| Crystal | System | Functional | Remark | Result |
|---|---|---|---|---|
| clean α-Al2O3(0001) slab | Si atom (in C2H7OSi; bonded to O and 2 C, and to O of the surface) of reacted SiMe3(OH) (split into C2H7OSi (on Al and O) and CH3 (on Al)), coverage 0.73 per nm² | PBEsol ΔSCF on r2SCAN+rVV10 geometries | not checked against measurements; other products may be lower | core-level Si 2p3/2 binding-energy shift (relative to Si bonded to O and 3 C in gaseous SiMe3(OH)) 0.81 eV |
| bare CoSi2(111), ending in a Si-Co-Si trilayer | Si atom (in C6H18N3Si; bonded to 3 N, and to Co of the surface) of reacted SiH(NMe2)3 (split into C6H18N3Si (on Co and Si) and H (on Co)), coverage 0.91 per nm² | r2SCAN ΔSCF on r2SCAN+rVV10 geometries | not checked against measurements; other products may be lower | core-level Si 2p3/2 binding-energy shift (relative to Si bonded to H and 3 N in gaseous SiH(NMe2)3, after adding the adsorbate-free surface's work function) 0.48 eV; initial-state part of the Si 2p3/2 shift (relative to Si bonded to H and 3 N in gaseous SiH(NMe2)3, after adding the adsorbate-free surface's work function) 3.09 eV; final-state (screening) part of the Si 2p3/2 shift (relative to Si bonded to H and 3 N in gaseous SiH(NMe2)3, after adding the adsorbate-free surface's work function) -2.61 eV |
| α-cristobalite SiO2(101) with 4.9 single silanols per nm² | Si atom (in C4H12NO3Si; bonded to N and 2 C, and to O of the surface) of the adsorbed product of the step O-SiMe2(NMe2)* + O3 → O-SiMe2(NMeCH2-OOOH)* (earlier: SiMe2(NMe2)2 binds at O-H and loses NMe2 as HNMe2), coverage 0.61 per nm² | PBEsol ΔSCF on r2SCAN+rVV10 geometries | not checked against measurements; the product may have lower forms | core-level Si 2p3/2 binding-energy shift (relative to Si bonded to 2 N and 2 C in gaseous SiMe2(NMe2)2) 1.15 eV |
| Ir(111), with a quarter layer of O in fcc hollows (2×2) | Si atom (bonded to 2 N and 2 C) of intact adsorbed SiMe2(NMe2)2, coverage 0.98 per nm² | RPBE ΔSCF on r2SCAN+rVV10 geometries | not checked against measurements; the hole is probably overscreened in this small cell | core-level Si 2p3/2 binding-energy shift (relative to Si bonded to 2 N and 2 C in gaseous SiMe2(NMe2)2, after adding the adsorbate-free surface's work function) 0.59 eV |